DFT results

Within MACE-MPA-0 (machine-learned potential), Lu2NbVCo8 (P-4m2) ((1+1) SL) is found to have a formation energy of -0.13 eV atom⁻¹.
Within r2SCAN, La4Pd4CuAg (Pmmm) ((1+1) SL) is found to have a formation energy of -0.66 eV atom⁻¹.